Calculated properties

* SrLi2O2 [I41/amd]: vdW-DF-C09 average electron effective mass 0.42 m_e